Zr2SnPtS8 [P3m1], on the lattice of Zr2SnPtSe8 by r2SCAN+D3(BJ) (remark: without LO-TO splitting) → highest zone-center phonon frequency 336 cm-1
NaLiTe [Pnma] by PBEsol (remark: without LO-TO splitting) → highest zone-center phonon frequency 329 cm-1
Ta10MoW [C2/m], +0.75% biaxial strain in the (001) plane by PET-MAD-S 1.6 (machine-learned potential) (remark: without LO-TO splitting) → highest zone-center phonon frequency 185 cm-1
ScLaPt2Al2 [P-3m1] by HISS (remark: without LO-TO splitting) → highest zone-center phonon frequency 330 cm-1